Simulation summary

With RPBE, we obtain for orthorhombic ErAsTe(101) (space group Pnma) (remark: on (101), next to Er) a ΔE‡(CO$_{2}$* dissociation, RPBE) of 0.89 eV, a RPBE energy barrier for dissociative chemisorption of CO$_{2}$(g) of 0.722 eV, a RPBE energy of CO$_{2}$ fragments coadsorbed on neighboring sites of 0.00 eV and a CO$_{2}$ dissociation TS energy (RPBE) of 0.72 eV.

With RPBE, we obtain for hexagonal CoNb$_{3}$S$_{6}$(0001) (space group P6$_{3}$22) (remark: on (0001), next to Co) a ΔE‡(CO$_{2}$* dissociation, RPBE) of 1.90 eV, a RPBE energy barrier for dissociative chemisorption of CO$_{2}$(g) of 1.75 eV, a RPBE energy of CO$_{2}$ fragments coadsorbed on neighboring sites of 1.53 eV and a CO$_{2}$ dissociation TS energy (RPBE) of 1.75 eV.

With RPBE, we obtain for the (111) surface of Ba3Ge5 (space group Cmcm) (remark: on (111), next to Ba) a ΔE‡(CO$_{2}$* dissociation, RPBE) of 1.01 eV, a RPBE energy of CO$_{2}$ fragments coadsorbed on neighboring sites of -0.28 eV and a CO$_{2}$ dissociation TS energy (RPBE) of -0.23 eV.

Calculations on the (001) surface of TiV3 (space group P4/nmm) with RPBE (remark: on (001), C next to Ti and V, O to Ti) yield a ΔE‡(CO$_{2}$* dissociation, RPBE) of 0.37 eV and a CO$_{2}$ dissociation TS energy (RPBE) of -2.69 eV.

Calculations on the (100) surface of HfGa (space group Pbcm) with RPBE (remark: on (100), next to Hf) yield a ΔE‡(CO$_{2}$* dissociation, RPBE) of 0.76 eV and a CO$_{2}$ dissociation TS energy (RPBE) of -0.47 eV.

With RPBE, we obtain for tetragonal CeZn$_{2}$Al$_{2}$(112) (space group I4/mmm) (remark: on (112), C next to Al, O to Al and Ce) a ΔE‡(CO$_{2}$* dissociation, RPBE) of 0.28 eV.

With RPBE, we obtain for the (100) surface of SrPtGe3 (space group I4mm) (remark: on (100), C next to Ge, O to Ge and Sr) a ΔE‡(CO$_{2}$* dissociation, RPBE) of 1.32 eV, a RPBE energy barrier for dissociative chemisorption of CO$_{2}$(g) of 0.661 eV and a CO$_{2}$ dissociation TS energy (RPBE) of 0.66 eV.

Calculations on tetragonal SrInBi$_{2}$(111) (space group P4/mmm) with RPBE (remark: on (111), C next to Sr, O to In and Sr) yield a ΔE‡(CO$_{2}$* dissociation, RPBE) of 1.67 eV, a RPBE energy barrier for dissociative chemisorption of CO$_{2}$(g) of 1.591 eV and a CO$_{2}$ dissociation TS energy (RPBE) of 1.59 eV.